{"compound": "La3CrTi3O12", "space_group": "Pm, No. 6", "system": "V(O)^× center, O-rich limit", "method": "r2SCAN+U", "defect formation enthalpy ΔH_f [eV]": 5.41}
{"compound": "CoCrO4", "space_group": "Cmcm, No. 63", "system": "O(i) center", "method": "r2SCAN+U", "O binding energy (one added atom) [eV]": -1.45, "volume occupied by a single inserted O atom [Å3]": 10.8, "ΔM_tot of the cell on adding one O atom [μ_B]": 0.00, "unsigned volume change induced by one extra oxygen atom [Å3]": 10.8}
{"compound": "CsSc(SeO3)2", "space_group": "Pnma, No. 62", "method": "r2SCAN+rVV10", "bulk elastic modulus [GPa]": 36}
{"compound": "Ba3Fe2O6", "space_group": "R-3c, No. 167", "method": "r2SCAN+U", "max. atomic moment [μ_B]": 3.69, "magnetic polarization J [T]": 0.00, "energy advantage of parallel spin alignment over the best alternative arrangement [meV per magnetic atom]": -158}
{"compound": "Cd2Si2AsP3", "space_group": "C2, No. 5", "method": "DFT (r2SCAN)", "volume [Å³ per atom]": 21.9}
{"compound": "Li3Zn3Ge6O16", "space_group": "P21", "method": "DFT (r2SCAN)", "net magnetization [Bohr magnetons per atom]": 0.00}
{"compound": "PdGeS3", "space_group": "C2/m, No. 12", "method": "r2SCAN+rVV10", "volume [Å³ per atom]": 21.4}
{"compound": "Fe4Al3Ge", "space_group": "P4/mmm", "system": "(103) surface", "method": "DFT (r2SCAN)", "surface energy per unit area [J/m^2]": 1.46}
{"compound": "hexagonal perovskite Ba8CoNb6O24", "method": "DFT (r2SCAN)", "heat of formation [eV atom⁻¹]": -3.11}
{"compound": "Ag2GeSeS2", "space_group": "Cmc21", "method": "r2SCAN+rVV10", "volume [Å³ per atom]": 23.1}
{"compound": "U4Os7Si6", "space_group": "Im-3m, No. 229", "system": "non-spin-polarized", "method": "DFT (r2SCAN)", "density ρ [g/cm3]": 14.93, "cohesive energy [eV atom⁻¹]": 6.84, "DOS(E_F) [per eV per atom]": 0.929}
{"compound": "CaScPt2", "space_group": "P4/mmm, No. 123", "system": "V(Sc)^× center", "method": "DFT (r2SCAN)", "net moment change per monovacancy (ΔM_vac) [μ_B]": 0.00}